Computed values

LuScSb2 (110) (P4/mmm, tetragonal); r2SCAN+rVV10; surface energy: 0.76 J/m²
ScHf6N8 (Fm-3m, cubic), neutral vacant N site (VN); r2SCAN meta-GGA; change of the net moment by a vacancy: 0.00 μB
RbKNaFeF6 (F-43m); r2SCAN+U; shear modulus: 29 GPa; Young's modulus: 72 GPa
MgZrAs2 (R-3m, rhombohedral); r2SCAN meta-GGA; density: 5.30 g/cm³; energy above competing phases: 36 meV/atom; cohesive energy: 4.26 eV/atom; states at Fermi level: 0.17 per eV per atom
YScSe3 (R3c, rhombohedral); r2SCAN meta-GGA; density: 4.66 g/cm³; energy above competing phases: 47 meV/atom; cohesive energy: 5.19 eV/atom
Bi2SbSe3 (P-3m1, trigonal); r2SCAN+rVV10; bulk modulus: 35 GPa
Mg2RuH6 (111) (Fm-3m, cubic); r2SCAN+rVV10; surface energy: 0.63 J/m²
Pd3S (001) (Cmcm, orthorhombic), slab: large; r2SCAN meta-GGA; adsorption energy of OH by r2SCAN: -0.02 eV
TiTaMo (I4mm); r2SCAN meta-GGA; energy of formation: -0.07 eV per atom
PbBiCuO2Te (P4/nmm), orbitals: Bi Cu O Pb Te; r2SCAN+rVV10; share of Bi p at the bottom of a free layer's empty states: 35 %; share of Cu s at the bottom of a free layer's empty states: 23 %; share of Cu d at the bottom of a free layer's empty states: 7 %; share of O s at the bottom of a free layer's empty states: 9 %; share of O p at the bottom of a free layer's empty states: 2 %; share of Pb s at the bottom of a free layer's empty states: 0.00 %
KCa7GaSn6Te7O42 (P3, trigonal); r2SCAN+rVV10; bulk modulus: 108 GPa
IrPtCu2Be4 (101) (I4/mmm, tetragonal); r2SCAN meta-GGA; surface energy: 2.00 J/m²